Computed values

Crystal & Symmetry & Case & Method & V/N [Å³/atom] \\
\hline
NaFeAlH6 & P312 & -1.5% biaxial strain in the (0001) plane & r²SCAN & 8.7 \\